## H3PO4-aided Si-N hydrolysis step in aqueous etching of hydrogen-rich nitride or polysilazane (cluster model SiH3-NHSiH3), 1 M etchant, 3 more waters treated explicitly, associative channel
ωB97M-V/C-PCM//B3LYP-D4 results
remark: this method missed its lab check; the change with temperature is unreliable; ωB97M-V's Si-N barriers are far below those from measured etch rates
lg(k/s⁻¹) per bond from Eyring theory at 80 °C and c(etchant) = 1 mol/L: 3.1
lg(k/s⁻¹) per bond from Eyring theory at 160 °C and c(etchant) = 1 mol/L: 3.2

## the aqueous cleavage of the Si-O bond of Si(OSiH3)(OH)2-OSiH3 (a cluster model of SiO2) by water (helped by F⁻), 3 further explicit waters, etchant at 1 mol/L, associative path
LC-ωPBE-D3(BJ)/SMD//B3LYP-D4 results
remark: this method missed its lab check; the change with temperature is unreliable
lg(k/s⁻¹) per bond from Eyring theory at 80 °C and c(etchant) = 1 mol/L: -0.4

## Si-H oxidation of SiH3-H by HO2⁻(aq), 1 M etchant, +3 explicit H2O, multi-step oxidation
DLPNO-CCSD(T)/CBS//B3LYP-D4 plus ωB97M-V/SMD solvation results
remark: this method missed its lab check; the change with temperature is unreliable
lg(k/s⁻¹) per bond from Eyring theory at 80 °C and c(etchant) = 1 mol/L: 1.4

## cleavage of the Ge–Si bond by aqueous OH⁻ in the GeH(OH)2-SiH3 cluster model of SiGe, 1 M etchant, 3 more waters treated explicitly, associative channel
LC-ωPBE-D3(BJ)/SMD//B3LYP-D4 results
remark: this method missed its lab check; the change with temperature is unreliable; ωB97M-V's barriers for Ge and SiGe are far above those from measured etch rates
lg(k/s⁻¹) per bond from Eyring theory at 80 °C and c(etchant) = 1 mol/L: -3.2